When PrScS3 in Pnma is calculated with r²SCAN, the electron effective mass is 1.40 m0.
When PdY2CaO6 in P21/c, monoclinic is calculated with r²SCAN, the electron effective mass is 3.20 m0.
We ran r²SCAN+U+rVV10 on Mn2Ti2O5Br2 in I4/mmm and found that its electron effective mass is 1.00 m0.
We ran r²SCAN+U+rVV10 on VAl2Br8 in C2/c, monoclinic and found that its electron effective mass is 11.00 m0.